DFT results

RbNaTlBi, (11-20) slab, about 11 Å thick (on the ordered crystal's own axes), with In for the outermost Na by HSE12s -> theoretical minimum direct energy gap 0.666 eV
YNi4Zn8 (C2/m, No. 12), neutral interstitial nitrogen atom, 26-atom cell by r2SCAN -> N(E) within ~0.4 eV of EF 0.411 states/eV per atom
Na4Ag2PSb (Amm2, No. 38), germanium-for-antimony substitution, 1 in 4 by r2SCAN -> theoretical widest band gap in the vicinity of the Fermi level 0.286 eV, theoretical electronic gap between occupied and empty levels 0.000 eV
ScRhSi3 (Cmmm, No. 65) by PBEsol -> N(E) within ~0.4 eV of EF 0.450 states/eV per atom
PtNi2CuAl4 (P4mm, No. 99), germanium-for-aluminum substitution (next to 6 Al and 8 Ni), 1 in 16 by PBEsol -> substitution energy E_sub 1.0 eV
Rb3NbSe2Te2 (Fmm2, No. 42) by PBEsol -> enthalpy of formation -0.9 eV/atom
(110)-oriented Zr2Pd2AlSb surface (I-42d, No. 122), 4.4 Å film by PBEsol -> average nearest-neighbor distance 2.581 angstrom, slab thickness d between the centres of the outermost atoms 2.531 angstrom, minimum atomic pair distance r_min 2.519 angstrom
Sr5CaHfO8 (Immm, No. 71) by PBEsol -> Voigt–Reuss–Hill shear modulus 60.56 GPa, isotropic Young's modulus in the Voigt–Reuss–Hill (VRH) scheme 150.1 GPa, highest Γ-point phonon frequency of the simulation cell 580.5 cm^-1, enthalpy of mixing ΔH_mix from the Fm-3m end members Sr6HfO8 and Ca6HfO8 12.22 meV per atom, Voigt-Reuss-Hill Poisson ratio ν_VRH 0.239, longitudinal sound speed in the polycrystalline material 5.810 km/s
TiTe3 (titanium tritelluride) (P2_1/m, No. 11) by r²SCAN+D3(BJ) -> average distance from Te to its 4 nearest neighbors 2.924 angstrom
(100)-oriented Ag2Sn surface (I4/mmm, No. 139), 3.6 Å film by r²SCAN+SOC (remark: doubtful: it includes the strain energy of another functional's geometry) -> surface formation energy 0.7 J/m²
high-pressure uranyl oxide by r2SCAN -> enthalpy of formation -3.2 eV/atom [observed: UO3 (phase not stated): formation enthalpy -294 kcal/mol (298 K)]
BaCuBiSe3 (P-1, No. 2), cadmium-for-copper substitution, 1 in 6 by PBEsol -> substitution energy E_sub 0.4 eV
PtGaGe (F-43m, No. 216), neutral antisite germanium on the gallium sublattice, 24-atom cell by SCAN+rVV10 -> N(E) within ~0.4 eV of EF 0.283 states/eV per atom
ZrSnS2Se2 (Cm), sheet, 1 layer by r2SCAN (remark: doubtful) -> ionization potential (IP) 6.4 eV
Co4PdAl5 (P4/mmm), (110) surface, 6.0 Å film by HISS (remark: doubtful: it includes the strain energy of another functional's geometry) -> surface formation energy 1.2 J/m²
SrLa3Al8 (Cm, No. 8), neutral lanthanum interstitial, 36-atom cell, from the pure elements by PBEsol -> E_form 5.0 eV
GaBNP, neutral antisite gallium on the boron sublattice in a sheet, 32-atom cell by HISS -> electron affinity 3.6 eV
scheelite-type lutetium vanadate, germanium-for-vanadium substitution, 1 in 4 by r²SCAN+D3(BJ)-ATM -> total magnetization of the cell 1 Bohr magnetons, largest local spin magnetic moment μ_spin 0.127 Bohr magnetons
Mn3FeC4 (Pmm2) by r²SCAN+rVV10 -> enthalpy of formation 0.3 eV/atom
(11-20)-oriented rhombohedral polonium surface, 11.9 Å film by HSE06 (remark: doubtful: it includes the strain energy of another functional's geometry) -> surface formation energy 0.4 J/m²
BaScIrO6 (P312) by PBEsol -> enthalpy of formation -2.0 eV/atom
(11-20)-oriented SrPtAs surface (P-6m2, No. 187), 6.4 Å film by HSEsol -> work function φ 3.7 eV
Sc2Ag2C (R-3m, No. 166) by PET-OMAD-S (machine-learned potential) (remark: without LO-TO splitting) -> ω_max(Γ) 489 cm^-1
(100)-oriented BaNi2Ga2 surface (I4/mmm, No. 139), 4.2 Å film by PBEsol (remark: doubtful) -> N(E) within ~0.2 eV of EF 0.726 states/eV per atom
MoGa5 (C2/c, No. 15), zinc-for-gallium substitution (10-fold site), 1 in 30 by r2SCAN -> a-axis length 8.772 angstrom, lattice constant b 5.069 angstrom, unit cell dimension c 8.971 angstrom, average nearest-neighbor distance at the 10-coordinate dopant site 2.720 angstrom, relative variation of the volume per atom -0.515 %
AgSb3 (R-3m, No. 166), neutral silver monovacancy, 52-atom cell, Sb-rich by r2SCAN -> E_form 0.8 eV
Ta2Cr2O11 (R-3m, No. 166) by rVV10 (remark: doubtful) -> hole effective mass (harmonic mean over directions) 2.098 m0
Ta7Nb (I4/mmm), (100) surface, 11.6 Å film by HSE06 -> work function φ 4.9 eV
(010)-oriented HfZr3S6 surface (C2/m, No. 12), 21.3 Å film by r2SCAN -> N(E) within ~0.2 eV of EF 0.349 states/eV per atom
Ca5Ag (C2/m, No. 12), neutral calcium monovacancy (10-fold site), 36-atom cell, Ag-rich by PET-OMat-S (machine-learned potential) -> E_form 0.8 eV
RbNa2Au3Sb2 (R-3m, No. 166) by SOGGA11 -> bulk modulus K 23 GPa
(11-20)-oriented Y2PTe surface (P6_3/mmc, No. 194), 10.1 Å film by MS-B86bl -> work function φ 3.0 eV